Simulation summary

* gas-phase reaction TeMe(NH2) → TeMe + NH2: a collision-limit estimate on PBE0-D3(BJ) (remark: not checked against measurements; spin-orbit coupling is treated only roughly) common logarithm of an upper bound on the high-pressure-limit rate constant in s⁻¹ at 200 °C -6.0, common logarithm of an upper bound on the high-pressure-limit rate constant in s⁻¹ at 300 °C -1.9, common logarithm of an upper bound on the high-pressure-limit rate constant in s⁻¹ at 400 °C 1.0
* the gas-phase reaction BMe(NH2)2 → B(NH2)2 + Me: a collision-limit estimate on ωB97M(2)//PBE0-D3(BJ) (remark: not checked against measurements) common logarithm of an upper bound on the high-pressure-limit rate constant in s⁻¹ at 200 °C -30.4, common logarithm of an upper bound on the high-pressure-limit rate constant in s⁻¹ at 300 °C -21.9, common logarithm of an upper bound on the high-pressure-limit rate constant in s⁻¹ at 400 °C -15.8
* gas-phase reaction HfCl3(OiPr) → HfCl2(OiPr) + Cl: a collision-limit estimate on CCSD(T)//PBE0-D3(BJ) (remark: not checked against measurements) common logarithm of an upper bound on the high-pressure-limit rate constant in s⁻¹ at 200 °C -39.3, common logarithm of an upper bound on the high-pressure-limit rate constant in s⁻¹ at 300 °C -29.6, common logarithm of an upper bound on the high-pressure-limit rate constant in s⁻¹ at 400 °C -22.7
* gas-phase reaction LaCp2(nPr) → LaCp2 + nPr: a collision-limit estimate on PBE0-D3(BJ) (remark: not checked against measurements) common logarithm of an upper bound on the high-pressure-limit rate constant in s⁻¹ at 200 °C -8.4, common logarithm of an upper bound on the high-pressure-limit rate constant in s⁻¹ at 300 °C -3.6, common logarithm of an upper bound on the high-pressure-limit rate constant in s⁻¹ at 400 °C -0.2
* gas-phase reaction AsH2(NEt2) → AsH2 + NEt2: a collision-limit estimate on ωB97M-V//PBE0-D3(BJ) (remark: not checked against measurements) common logarithm of an upper bound on the high-pressure-limit rate constant in s⁻¹ at 200 °C -4.8, common logarithm of an upper bound on the high-pressure-limit rate constant in s⁻¹ at 300 °C -0.7, common logarithm of an upper bound on the high-pressure-limit rate constant in s⁻¹ at 400 °C 2.1
* the gas-phase reaction ZnCl(OtBu) → Zn(OtBu) + Cl: a collision-limit estimate on ωB97M(2)//PBE0-D3(BJ) (remark: not checked against measurements) common logarithm of an upper bound on the high-pressure-limit rate constant in s⁻¹ at 200 °C -31.4, common logarithm of an upper bound on the high-pressure-limit rate constant in s⁻¹ at 300 °C -23.0, common logarithm of an upper bound on the high-pressure-limit rate constant in s⁻¹ at 400 °C -17.1
* gas-phase reaction InH2(NMe2) → InH2 + NMe2: a collision-limit estimate on ωB97M(2)//PBE0-D3(BJ) (remark: not checked against measurements) common logarithm of an upper bound on the high-pressure-limit rate constant in s⁻¹ at 200 °C -11.6, common logarithm of an upper bound on the high-pressure-limit rate constant in s⁻¹ at 300 °C -6.3, common logarithm of an upper bound on the high-pressure-limit rate constant in s⁻¹ at 400 °C -2.7
* the gas-phase reaction Ag(iPr-amd) → Ag + iPr-amd, iPr-amd: N,N'-diisopropylacetamidinato: a collision-limit estimate on CCSD(T)//PBE0-D3(BJ) (remark: not checked against measurements) common logarithm of an upper bound on the high-pressure-limit rate constant in s⁻¹ at 200 °C -6.0, common logarithm of an upper bound on the high-pressure-limit rate constant in s⁻¹ at 300 °C -2.0, common logarithm of an upper bound on the high-pressure-limit rate constant in s⁻¹ at 400 °C 0.8
* gas-phase reaction SiH2(NHMe2) → SiH2 + HNMe2: a collision-limit estimate on CCSD(T)//PBE0-D3(BJ) (remark: not checked against measurements) common logarithm of an upper bound on the high-pressure-limit rate constant in s⁻¹ at 200 °C 2.7, common logarithm of an upper bound on the high-pressure-limit rate constant in s⁻¹ at 300 °C 5.4, common logarithm of an upper bound on the high-pressure-limit rate constant in s⁻¹ at 400 °C 7.2
* gas-phase reaction LaCp2(NMe2) → LaCp2 + NMe2: a collision-limit estimate on r2SCAN-D4//PBE0-D3(BJ) (remark: not checked against measurements) common logarithm of an upper bound on the high-pressure-limit rate constant in s⁻¹ at 200 °C -16.0, common logarithm of an upper bound on the high-pressure-limit rate constant in s⁻¹ at 300 °C -9.9, common logarithm of an upper bound on the high-pressure-limit rate constant in s⁻¹ at 400 °C -5.7
* gas-phase reaction ZrCl3(SMe) → ZrCl3 + SMe: a collision-limit estimate on r2SCAN-D4//PBE0-D3(BJ) (remark: not checked against measurements) common logarithm of an upper bound on the high-pressure-limit rate constant in s⁻¹ at 200 °C -19.7, common logarithm of an upper bound on the high-pressure-limit rate constant in s⁻¹ at 300 °C -13.1, common logarithm of an upper bound on the high-pressure-limit rate constant in s⁻¹ at 400 °C -8.5
* gas-phase reaction BBr3(NH3) → BBr3 + NH3: a collision-limit estimate on ωB97M(2)//PBE0-D3(BJ) (remark: not checked against measurements) common logarithm of an upper bound on the high-pressure-limit rate constant in s⁻¹ at 200 °C 5.4, common logarithm of an upper bound on the high-pressure-limit rate constant in s⁻¹ at 300 °C 7.6, common logarithm of an upper bound on the high-pressure-limit rate constant in s⁻¹ at 400 °C 9.1
* gas-phase reaction CF3 → CF2 + F: a collision-limit estimate on ωB97M-V//PBE0-D3(BJ) (remark: not checked against measurements) common logarithm of an upper bound on the high-pressure-limit rate constant in s⁻¹ at 200 °C -21.0, common logarithm of an upper bound on the high-pressure-limit rate constant in s⁻¹ at 300 °C -14.3, common logarithm of an upper bound on the high-pressure-limit rate constant in s⁻¹ at 400 °C -9.7
* gas-phase reaction SiH3(OtBu) → SiH2(OtBu) + H: a collision-limit estimate on ωB97M(2)//PBE0-D3(BJ) (remark: not checked against measurements) common logarithm of an upper bound on the high-pressure-limit rate constant in s⁻¹ at 200 °C -25.9, common logarithm of an upper bound on the high-pressure-limit rate constant in s⁻¹ at 300 °C -18.4, common logarithm of an upper bound on the high-pressure-limit rate constant in s⁻¹ at 400 °C -13.2
* gas-phase reaction InF3(py) → InF3 + pyridine, py: pyridine: a collision-limit estimate on ωB97M(2)//PBE0-D3(BJ) (remark: not checked against measurements) common logarithm of an upper bound on the high-pressure-limit rate constant in s⁻¹ at 200 °C -0.1, common logarithm of an upper bound on the high-pressure-limit rate constant in s⁻¹ at 300 °C 2.9, common logarithm of an upper bound on the high-pressure-limit rate constant in s⁻¹ at 400 °C 5.0
* gas-phase reaction CoF2 → CoF + F: a collision-limit estimate on PBE0-D3(BJ) (remark: not checked against measurements) common logarithm of an upper bound on the high-pressure-limit rate constant in s⁻¹ at 200 °C -40.8, common logarithm of an upper bound on the high-pressure-limit rate constant in s⁻¹ at 300 °C -30.8, common logarithm of an upper bound on the high-pressure-limit rate constant in s⁻¹ at 400 °C -23.8
* gas-phase reaction SnMe3(NMe2) → SnMe2(NMe2) + Me: a collision-limit estimate on ωB97M(2)//PBE0-D3(BJ) (remark: not checked against measurements) common logarithm of an upper bound on the high-pressure-limit rate constant in s⁻¹ at 200 °C -12.9, common logarithm of an upper bound on the high-pressure-limit rate constant in s⁻¹ at 300 °C -7.5, common logarithm of an upper bound on the high-pressure-limit rate constant in s⁻¹ at 400 °C -3.6
* gas-phase reaction [Mg(nPr)2]2 → 2 Mg(nPr)2: a collision-limit estimate on ωB97M-V//PBE0-D3(BJ) (remark: not checked against measurements) common logarithm of an upper bound on the high-pressure-limit rate constant in s⁻¹ at 200 °C 7.4, common logarithm of an upper bound on the high-pressure-limit rate constant in s⁻¹ at 300 °C 9.6, common logarithm of an upper bound on the high-pressure-limit rate constant in s⁻¹ at 400 °C 11.2
* gas-phase reaction TiEt(OMe)3 → TiEt(OMe)2 + OMe: a collision-limit estimate on r2SCAN-D4//PBE0-D3(BJ) (remark: not checked against measurements) common logarithm of an upper bound on the high-pressure-limit rate constant in s⁻¹ at 200 °C -28.0, common logarithm of an upper bound on the high-pressure-limit rate constant in s⁻¹ at 300 °C -19.7, common logarithm of an upper bound on the high-pressure-limit rate constant in s⁻¹ at 400 °C -13.8
* gas-phase reaction MoEt4 → MoEt3 + Et: a collision-limit estimate on ωB97M(2)//PBE0-D3(BJ) (remark: not checked against measurements) common logarithm of an upper bound on the high-pressure-limit rate constant in s⁻¹ at 200 °C -7.2, common logarithm of an upper bound on the high-pressure-limit rate constant in s⁻¹ at 300 °C -2.4, common logarithm of an upper bound on the high-pressure-limit rate constant in s⁻¹ at 400 °C 1.0
* gas-phase reaction TiCl3(OAc) → TiCl3 + OAc: a collision-limit estimate on ωB97M-V//PBE0-D3(BJ) (remark: not checked against measurements) common logarithm of an upper bound on the high-pressure-limit rate constant in s⁻¹ at 200 °C -22.2, common logarithm of an upper bound on the high-pressure-limit rate constant in s⁻¹ at 300 °C -15.0, common logarithm of an upper bound on the high-pressure-limit rate constant in s⁻¹ at 400 °C -10.0
* gas-phase reaction Mo(NEtMe)4 → Mo(NEtMe)3 + NEtMe: a collision-limit estimate on ωB97M(2)//PBE0-D3(BJ) (remark: not checked against measurements) common logarithm of an upper bound on the high-pressure-limit rate constant in s⁻¹ at 200 °C -11.3, common logarithm of an upper bound on the high-pressure-limit rate constant in s⁻¹ at 300 °C -5.5, common logarithm of an upper bound on the high-pressure-limit rate constant in s⁻¹ at 400 °C -1.4
* gas-phase reaction [Ga(SiH3)3]2 → 2 Ga(SiH3)3: a collision-limit estimate on ωB97M(2)//PBE0-D3(BJ) (remark: not checked against measurements) common logarithm of an upper bound on the high-pressure-limit rate constant in s⁻¹ at 200 °C 11.4
* the gas-phase reaction CoCl2(PH3) → CoCl2 + PH3: a collision-limit estimate on ωB97M(2)//PBE0-D3(BJ) (remark: not checked against measurements) common logarithm of an upper bound on the high-pressure-limit rate constant in s⁻¹ at 200 °C 8.7, common logarithm of an upper bound on the high-pressure-limit rate constant in s⁻¹ at 300 °C 10.0, common logarithm of an upper bound on the high-pressure-limit rate constant in s⁻¹ at 400 °C 10.8